DFT results

- Pt6 on S-deficient monolayer MoS2 (freestanding, one S vacancy per 16 top S sites), most favorable adsorption geometry found, cluster unreacted with the surface: GGA-PBEsol (remark: the same calculation in r2SCAN+rVV10 missed its lab check; the program warned about an electronic state) energy released per atom on forming the adsorbed cluster from free gas-phase atoms (positive if exothermic) 5.02 eV
- a 2-atom Ru cluster on hydroxylated α-Al2O3(0001), with 15.3 bridging OH per nm², lowest form found, unreacted with the surface: HSE06+D3(BJ)//r2SCAN+rVV10 (remark: the same calculation in r2SCAN+rVV10 missed its lab check) energy released per atom on forming the adsorbed cluster from free gas-phase atoms (positive if exothermic) 1.92 eV
- a 2-atom Pt cluster on bare GaN(10-10), lowest form found, unreacted with the surface: rev-vdW-DF2 (remark: the same calculation in r2SCAN+rVV10 missed its lab check; the program warned about an electronic state) energy released per atom on forming the adsorbed cluster from free gas-phase atoms (positive if exothermic) 4.26 eV
- Cu2 supported on Si(100)-2×1 saturated with NH2 and H (one of each per dimer, all NH2 on the same side of the row), most favorable adsorption geometry found, cluster unreacted with the surface: HSE06+D3(BJ)//r2SCAN+rVV10 (remark: the same calculation in r2SCAN+rVV10 missed its lab check; may include a change of the surface itself; an atom lies within the surface; a much lower form may have been missed; rests on an intact structure that is metastable against reacting with the surface) energy released per atom on forming the adsorbed cluster from free gas-phase atoms (positive if exothermic) 2.25 eV
- Pt_2 cluster on 1L-WSe2, most favorable adsorption geometry found, cluster unreacted with the surface: rev-vdW-DF2 (remark: the same calculation in r2SCAN+rVV10 missed its lab check; the program warned about an electronic state; the flat form isn't level) energy released per atom on forming the adsorbed cluster from free gas-phase atoms (positive if exothermic) 2.90 eV
- a 2-atom Pt cluster on bare WC(0001), ending in W, lowest form found, unreacted with the surface: GGA-PBEsol (remark: the same calculation in r2SCAN+rVV10 missed its lab check; the program warned about an electronic state) energy released per atom on forming the adsorbed cluster from free gas-phase atoms (positive if exothermic) 7.00 eV
- cluster of 3 Sn atoms on the bare MgO(100) surface, most favorable adsorption geometry found, cluster unreacted with the surface: GGA-PBEsol (remark: the same calculation in r2SCAN+rVV10 missed its lab check; the program warned about an electronic state) energy released per atom on forming the adsorbed cluster from free gas-phase atoms (positive if exothermic) 2.57 eV
- supported Mn_5 cluster on bare c-TaN(100) with a distorted substrate, most favorable adsorption geometry found, cluster unreacted with the surface: RPBE (remark: the same calculation in r2SCAN+rVV10 missed its lab check; a soft, vacancy-free slab, unlike the real crystal) energy released per atom on forming the adsorbed cluster from free gas-phase atoms (positive if exothermic) 2.32 eV
- cluster of 4 tungsten atoms on the (101) face of α-cristobalite SiO2 bearing 4.9 silicon-bound CH3 groups per square nanometer, most favorable adsorption geometry found, cluster unreacted with the surface: HSE06+D3(BJ)//r2SCAN+rVV10 (remark: the same calculation in r2SCAN+rVV10 missed its lab check) energy released per atom on forming the adsorbed cluster from free gas-phase atoms (positive if exothermic) 3.46 eV, E_2 + E_2 − EN (adsorbed clusters, N the total number of atoms) 5.21 eV
- cluster of 5 Ni atoms on the bare AlN(10-10) surface, most favorable adsorption geometry found, cluster unreacted with the surface: rev-vdW-DF2 (remark: the same calculation in r2SCAN+rVV10 missed its lab check; the program warned about an electronic state) energy released per atom on forming the adsorbed cluster from free gas-phase atoms (positive if exothermic) 3.81 eV
- Pt3/Ru(0001), most favorable adsorption geometry found, cluster unreacted with the surface: GGA-PBEsol (remark: the same calculation in r2SCAN+rVV10 missed its lab check; the program warned about an electronic state) energy released per atom on forming the adsorbed cluster from free gas-phase atoms (positive if exothermic) 6.14 eV
- 4-atom rhodium nucleus on the graphene surface, most favorable adsorption geometry found, cluster unreacted with the surface: r2SCAN+rVV10 in VASP (remark: this method missed its lab check) energy released per atom on forming the adsorbed cluster from free gas-phase atoms (positive if exothermic) 2.93 eV